First-principles data

BeZnSeTe (R3m) by PBEsol on HSE06 bands with spin–orbit coupling -> basal-plane hole mobility at 300 K 315.6 cm²/(V s), hole mobility along the c axis at 300 K 93.90 cm²/(V s), μh along the stress axis at 300 K 93.90 cm²/(V s), 300 K mobility of holes averaged over directions perpendicular to the stress 315.6 cm²/(V s)
tetragonal GaAlP2 (P-4m2) by PBEsol on HSE06 bands with spin–orbit coupling -> basal-plane hole mobility at 300 K 135.3 cm²/(V s), hole mobility along the c axis at 300 K 128.2 cm²/(V s), ⟨μh⟩ in the strained plane (300 K) 135.3 cm²/(V s), mobility of holes along the normal to the strained plane at T = 300 K 128.2 cm²/(V s)
trigonal ScInN2 (P3m1) by PBEsol on HSE06 bands with spin–orbit coupling -> basal-plane hole mobility at 300 K 24.82 cm²/(V s), hole mobility along the c axis at 300 K 0.200 cm²/(V s), ⟨μh⟩ in the strained plane (300 K) 24.82 cm²/(V s), mobility of holes along the normal to the strained plane at T = 300 K 0.200 cm²/(V s)
ZnSiN2 (P3m1) by PBEsol on HSE06 bands with spin–orbit coupling -> basal-plane hole mobility at 300 K 37.36 cm²/(V s), hole mobility along the c axis at 300 K 11.45 cm²/(V s), ⟨μh⟩ in the strained plane (300 K) 37.36 cm²/(V s), mobility of holes along the normal to the strained plane at T = 300 K 11.45 cm²/(V s)
tetragonal GaAl2N3 (I4/mmm) by PBEsol on HSE06 bands with spin–orbit coupling -> basal-plane hole mobility at 300 K 122.2 cm²/(V s), hole mobility along the c axis at 300 K 166.6 cm²/(V s), ⟨μh⟩ in the strained plane (300 K) 144.4 cm²/(V s), mobility of holes along the normal to the strained plane at T = 300 K 122.2 cm²/(V s)